DFT results

| Crystal | Symmetry | Case | Method | Remark | Result |
|---|---|---|---|---|---|
| monoclinic HfO2 | P21/c | S on O's site next to interstitial N | r2SCAN | S_O–N_i(+6) may not be converged; S_O–N_i(+5) can rearrange into a lower defect; S_O–N_i(+5) may not be converged; S_O–N_i can rearrange into a lower defect; a level of S_O–N_i may be missing | (5+/6+) CTL above the VBM 0.03 eV |
| SrTeSe2 | Pm | Cl_Se center, site 2c at 0.51 0.25 0.14 | DD-RSH-CAM | - | (0/+) CTL above the VBM 0.97 eV; (0/+) CTL below the CBM 0.00 eV |
| chalcopyrite MgGeSb2 | - | V_Mg center | r2SCAN+rVV10 with HSE06 band edges | further charges may be stable | (2−/0) CTL above the VBM 0.21 eV; (2−/0) CTL below the CBM 0.78 eV |
| wurtzite zinc oxide | - | (Ag_Zn + Mg_Zn) complex | r2SCAN | - | (0/+) CTL above the VBM -0.13 eV; (−/0) CTL above the VBM 0.48 eV |
| cubic BAs | F-43m | Be on B's site | r2SCAN with HSE06 band edges | - | (−/0) CTL above the VBM 0.07 eV; (−/0) CTL below the CBM 1.76 eV |
| SrMgGe | Pnma | V_Mg center | r2SCAN with HSE06 band edges | - | (−/0) CTL above the VBM 0.01 eV; (−/0) CTL below the CBM 0.38 eV; (2−/−) CTL above the VBM 0.03 eV; (2−/−) CTL below the CBM 0.36 eV |
| chalcopyrite MgSnAs2 | - | V_Mg center | HSE06 | further charges may be stable | (+/2+) CTL above the VBM 0.44 eV; (+/2+) CTL below the CBM 0.86 eV; (0/+) CTL above the VBM 0.51 eV; (0/+) CTL below the CBM 0.78 eV; (−/0) CTL above the VBM 0.57 eV; (−/0) CTL below the CBM 0.73 eV |
| Y2Mo4O15 | P21/c | Nb_Mo center, site 4e at 0.12 0.1 0.16 | DD-RSH-CAM | - | (+/2+) CTL above the VBM 1.94 eV; (+/2+) CTL below the CBM 4.68 eV; (0/+) CTL above the VBM 2.64 eV; (0/+) CTL below the CBM 3.98 eV; (−/0) CTL above the VBM 3.17 eV; (−/0) CTL below the CBM 3.46 eV |
| Sr2Ge2Se5 | P21/c | V_Ge center, site 4e at 0.49 0.02 0.69 | HSE06 | further charges may be stable | (0/2+) CTL above the VBM 0.99 eV; (0/2+) CTL below the CBM 1.16 eV; (−/0) CTL above the VBM 1.49 eV; (−/0) CTL below the CBM 0.65 eV; (2−/−) CTL above the VBM 1.52 eV; (2−/−) CTL below the CBM 0.63 eV |
| Cu2CdSiTeSe3 | Cm | F_Te center | HSE06 | - | (0/+) CTL above the VBM 1.36 eV; (0/+) CTL below the CBM 0.01 eV |
| Ga2GeSe | I-42d | N on Se's site | HSE06 | - | (−/0) CTL above the VBM 0.03 eV; (−/0) CTL below the CBM 1.17 eV |
| CaF2 | Pnma | interstitial F | HSE06 | - | (0/+) CTL above the VBM 0.95 eV; (0/+) CTL below the CBM 9.07 eV; (−/0) CTL above the VBM 2.53 eV; (−/0) CTL below the CBM 7.49 eV |